Computed values

| Formula | Symmetry | Method | Result |
|---|---|---|---|
| Sc2Ir12B7 | P-6 | r2SCAN | nearest neighbours (Ir–B) 2.06 Å; nearest neighbours (Sc–B) 2.76 Å |
| YPd3In2 | Pnma | r2SCAN | plasma frequency 3.80 eV; rms Fermi velocity 5.47 ×10⁵ m/s; resistivity times mean free path 20.1 ×10⁻¹⁶ Ω m²; lowest plasma frequency 2.67 eV; highest plasma frequency 4.90 eV; resistivity times mean free path along best axis 12.2 ×10⁻¹⁶ Ω m² |
| CuAgSb | F-43m | r2SCAN | mean Bader basin volume (Cu) 13.4 Å³; mean Bader basin volume (Ag) 19.3 Å³; mean Bader basin volume (Sb) 25.7 Å³ |
| La5Rh2Ga5 | C2/m | r2SCAN | resistivity times mean free path along worst axis 29.9 ×10⁻¹⁶ Ω m² |
| La2ScMg | P4/mmm | r2SCAN | permittivity at 633 nm (ε1) -10; permittivity at 633 nm (ε2) 20 |
| KCuOsCl6 | C2 | HSE06 | calculated least direct gap 1.07 eV |
| Sr5AgIn4 | P4/mmm | r2SCAN | states at the Fermi level per eV per atom of its element (Sr 4d) 0.46; states at the Fermi level per eV per atom of its element (Ag 4d) 0.024; states at the Fermi level per eV per atom of its element (In 5s) 0.041; states at the Fermi level per eV per atom of its element (In 5p) 0.58 |
| TaRh2Ir8 | C2/m | r2SCAN | states at the Fermi level per eV per atom of its element (Ta 5d) 0.37; states at the Fermi level per eV per atom of its element (Rh 4d) 1.11; states at the Fermi level per eV per atom of its element (Ir 5d) 0.83 |
| VIr2Zn | P4/mmm | r2SCAN | resistivity times mean free path along worst axis 8.40 ×10⁻¹⁶ Ω m²; spin polarisation of current -3 % |
| TaRu2Rh | P4/mmm | r2SCAN | wavelength (dip in reflectance) 610 nm; reflectance (dip in reflectance) 55 % |
| Sc2PdAg | P4/mmm | r2SCAN | interband ε2 (3 eV) 6.9; interband ε2 (5 eV) 10 |
| LaIrSb | I41md | r2SCAN+rVV10 | reflectance (450 nm) 40 %; reflectance (550 nm) 47 %; reflectance (633 nm) 51 %; reflectance (650 nm) 51 % |
| Ti8FeRh3 | P4/mmm | r2SCAN | mean Bader charge (Ti) 0.83 e; mean Bader charge (Fe) -1.47 e; mean Bader charge (Rh) -1.61 e |
| HoRh6Ge4 | P-6m2 | r2SCAN | shear modulus 82.2 GPa; Young's modulus 217 GPa; Poisson ratio 0.32; density 10.6 g/cm³; hydrostatic bulk modulus 199 GPa; universal anisotropy index 0.15 |
| NiAuSn4 | P4/mmm | r2SCAN | elastic constant (C11) 108 GPa; elastic constant (C12) 73.7 GPa; elastic constant (C13) 61.9 GPa; elastic constant (C33) 121 GPa; elastic constant (C44) 6.8 GPa; elastic constant (C66) 29.5 GPa |
| MgPdP | P21/m | r2SCAN | permittivity at 633 nm (ε1) 3.1; permittivity at 633 nm (ε2) 6.5 |
| YZrAl2 | Pmmm | r2SCAN | formation energy -0.42 eV/atom |
| Na3OsN2 | P21/c | r2SCAN | nearest neighbours (Os–N) 1.76 Å; nearest neighbours (Na–N) 2.42 Å |
| YPd6Sb4 | P-6m2 | r2SCAN | volume 19.5 Å³/atom |
| La2MgNi2 | Immm | r2SCAN | net magnetic moment 0.06 μB/atom |
| ScGa6Al2 | P21/c | r2SCAN | electrons per atom (filled shells, Sc 3d) 2.1; band centre from the Fermi level (filled shells, Sc 3d) -2.21 eV; electrons per atom (filled shells, Ga 4s) 1.1; band centre from the Fermi level (filled shells, Ga 4s) -6.08 eV; electrons per atom (filled shells, Ga 4p) 2.0; band centre from the Fermi level (filled shells, Ga 4p) -3.73 eV |
| Sc2Ta4C3P3 | C2/c | r2SCAN | volume 13.9 Å³/atom |
| Ta3CoRu2 | Cmmm | r2SCAN | states at the Fermi level 0.73 per eV per atom |
| LaInGe | P3m1 | r2SCAN | states at the Fermi level 0.15 per eV per atom |